First-principles data

When Al₃Mo₄Nb₈Ta [Pm3̄m, no. 221] is calculated with MS1 (remark: doubtful: it includes the strain energy of another functional's geometry), the alloy formation enthalpy from the Fm3̄m parent compounds Nb₂AlMo and Nb₂TaMo is -30.93 meV per atom.